zinc-blende GaP [F-43m], Na on Ga's site by HSE (remark: a charge may not be stable; a less sure level) -> (+1/0) thermodynamic transition level above the valence band edge 0.10 eV, (+1/0) thermodynamic transition level below the conduction band edge 2.16 eV
alpha-Al$_2$O$_3$ [R-3c, no. 167], hafnium dopant on an aluminum site (Hf$_{Al}$) by DD-RSH-CAM (remark: spin-orbit coupling matters here, and is left out; less sure for a partly filled d or f shell; the host's gap may be too wide; this method missed its lab check) -> (+1/0) thermodynamic transition level above the valence band edge 8.05 eV, (+1/0) thermodynamic transition level below the conduction band edge 1.93 eV, (0/-1) thermodynamic transition level above the valence band edge 8.73 eV, (0/-1) thermodynamic transition level below the conduction band edge 1.25 eV, (-1/-3) thermodynamic transition level above the valence band edge 9.26 eV, (-1/-3) thermodynamic transition level below the conduction band edge 0.72 eV
monoclinic HfO$_2$ [P2$_1$/c, no. 14], silver interstitial (Ag$_{i}$), most favourable atomic arrangement for each defect charge by r²SCAN (remark: not checked against measurements) -> (+3/+2) thermodynamic transition level above the valence band edge 0.53 eV, pressure coefficient of ε(+3/+2) − E$_V$ -3 meV/GPa, linear pressure coefficient of E$_{CBM}$ − ε(+3/+2) 8 meV/GPa
Si2CN4 [Aea2], Gd on Si's site by DD-RSH-CAM (remark: the carriers may be the host's own; a charge may not be stable; this method missed its lab check; 4f levels left out) -> (+3/0) thermodynamic transition level above the valence band edge 1.18 eV, (+3/0) thermodynamic transition level below the conduction band edge 6.29 eV
AsIn$_4$P$_3$ [P-43m, no. 215], chlorine interstitial (Cl$_{i}$), chemically ordered alloy by r2SCAN+rVV10 with HSE06 band edges (remark: a lower state may be missing) -> (+1/-1) thermodynamic transition level above the valence band edge 0.87 eV, (+1/-1) thermodynamic transition level below the conduction band edge 0.28 eV
4H-CSi [P6$_3$mc, no. 186], complex formed by the carbon vacancy and a phosphorus dopant on a carbon site (V$_{C}$–P$_{C}$), most favourable atomic arrangement for each defect charge by HSE (remark: its two charges lie on unlike sites or axes; not checked against measurements) -> (+1/-1) thermodynamic transition level above the valence band edge 2.29 eV, pressure coefficient of ε(+1/-1) − E$_V$ 4 meV/GPa, linear pressure coefficient of E$_{CBM}$ − ε(+1/-1) -2 meV/GPa
cubic AsGa, bismuth dopant on a gallium site (Bi$_{Ga}$) by HSE (remark: spin-orbit coupling matters here, and is left out) -> (+2/+1) thermodynamic transition level above the valence band edge 0.37 eV, (+2/+1) thermodynamic transition level below the conduction band edge 0.99 eV, (+1/0) thermodynamic transition level above the valence band edge 0.81 eV, (+1/0) thermodynamic transition level below the conduction band edge 0.55 eV
quartz (O$_2$Si) [P3$_2$21, no. 154], vanadium dopant on a silicon site by HSE (remark: less sure for a partly filled d or f shell; the host's gap may be too narrow; this method missed its lab check) -> (+1/0) thermodynamic transition level above the valence band edge 2.87 eV, (+1/0) thermodynamic transition level below the conduction band edge 4.96 eV, (0/-1) thermodynamic transition level above the valence band edge 4.87 eV, (0/-1) thermodynamic transition level below the conduction band edge 2.95 eV